Computed values

According to r2SCAN meta-GGA, the Cl–C complex (Cl_i–C_Si) in silicon (charge +1, C1 symmetry, atom: the defect's Cl, with 2 Si as neighbours) has a largest principal self-force constant with all other atoms frozen of 21.0 eV/Å², a self-force constant along the middle principal axis with the rest of the lattice frozen of 6.25 eV/Å² and an on-site IFC (softest axis, other atoms fixed) of 0.97 eV/Å².